Task: estimate the DFT (r2SCAN) result for TmNiB4 in Pbam.
Answer: formation energy -0.62 eV/atom

Task: estimate the r2SCAN+rVV10 result for ordered CuGaTe₀.₅S₁.₅ in C2.
Answer: calculated band gap 1.00 eV

Q: What does r2SCAN+rVV10 give for BaHgGeTe4 in Ama2?
A: The net magnetic moment is 0.00 μB/atom.

Task: estimate the DFT (r2SCAN) result for a He interstitial in Hf₅Si₃N in P6₃/mcm.
Answer: binding energy of one added He atom -3.58 eV, volume that one added He atom takes up 6.5 Å³ and change of the cell's net moment with one He atom added 0.00 μB

Q: What does DFT (r2SCAN) give for LaMg11Cd in C2/m?
A: The density is 2.79 g/cm³, the energy above competing phases is -5 meV/atom, the cohesive energy is 1.94 eV/atom and the states at Fermi level is 0.34 per eV per atom.

Q: What does DFT (r2SCAN) give for a La₂Al₁₇(10-11) slab in R-3m?
A: The work function is 3.77 eV.

Task: estimate the r2SCAN+U result for a neutral missing O atom in CrSO₄·3H₂O in Cc (O-rich regime).
Answer: formation energy 3.09 eV

Task: estimate the HSEsol result for SnGe₂₆Te₂₇ in Fm-3m.
Answer: calculated band gap 0.31 eV

Task: estimate the r2SCAN+rVV10 result for Li2BaAu3 in Cmcm.
Answer: bulk modulus 43 GPa

Task: estimate the DFT (r2SCAN) result for Ba3Ni2O7 in I4/mmm.
Answer: density 6.58 g/cm³, cohesive energy 4.85 eV/atom and states at Fermi level 0.669 per eV per atom

Task: estimate the DFT (r2SCAN) result for a Rh₁₆Pt₇Cu(001) slab in Cm.
Answer: surface energy 2.41 J/m2

Task: estimate the DFT (r2SCAN) result for Hf2BBi in P63/mmc.
Answer: shear modulus 61 GPa and Young's modulus 156 GPa

Task: estimate the DFT (r2SCAN) result for Cu₃Ru₄O₁₂ in Im-3 (wavelength: 633, thickness: 10).
Answer: least plasma energy over polarisations 2.70 eV, ratio of the second-greatest to the greatest of the three principal plasma energies 1, reflectance at 633 nm 29 %, plasmonic quality −ε1/ε2 at 633 nm 0.00, lightness L* 60 and redness a* -2

Task: estimate the HSEsol result for Al₃₁Ge₁₆SbTe₁₆ in P2.
Answer: net magnetic moment 0.00 μB/atom

Task: estimate the DFT (r2SCAN) result for NaTiO(BO₃) in Pnma.
Answer: volume 10.1 Å³/atom

Q: What does DFT (r2SCAN) give for a Fe₆Ga₅(201) slab in C2/m?
A: The surface energy is 1.66 J/m2.